Computed values

compound & symmetry & case & theory & remark & ΔE$_{f}$ [eV atom⁻¹] \\
\hline
rhombohedral ZnCo$_{3}$ & R$\bar{3}$m, rhombohedral & - & optPBE-vdW & - & 0.0 \\
PbCdSn2Se4 & Cccm & - & DFT-PBEsol & - & -0.5 \\
orthorhombic AlHf$_{3}$N & Cmcm, orthorhombic & - & DFT-r2SCAN & - & -1.1 \\
Sc5C & R-3m & - & DFT-r2SCAN & - & -0.3 \\
tetragonal HgCd$_{3}$S$_{3}$Se & P4/mmm, tetragonal & - & vdW-DF2 & - & -0.6 \\
hexagonal Cu$_{2}$YSb & P6$_{3}$/mmc, hexagonal & - & MS0 & - & -0.6 \\
VFe & P4/mmm & - & RPA@PBEsol & doubtful: it includes the strain energy of another functional's geometry & -0.1 \\
tetragonal AlLuH$_{4}$F$_{2}$ & I4/mmm, tetragonal & - & DFT-PBEsol & - & -1.3 \\
orthorhombic Pt$_{3}$Sr$_{4}$P & Pmm2, orthorhombic & - & DFT-PBEsol & - & -0.8 \\
monoclinic MnAgK$_{2}$Br$_{6}$ & C2/m, monoclinic & FM spin arrangement & DFT-PBEsol & - & -1.2 \\
cubic Co$_{4}$RuW & F$\bar{4}$3m, cubic & - & DFT (LDA) & doubtful & 0.0 \\
ScAl2SiNO & R-3m & - & DFT-r2SCAN & - & -1.4 \\